Simulation summary

When Ba8Hf8O23(O2) (space group Pmmm) is calculated with DFT (r2SCAN), the bulk modulus is 169 GPa. We ran DFT (r2SCAN) on KGeNbO5 (space group P-1) and found that its bulk modulus is 68 GPa.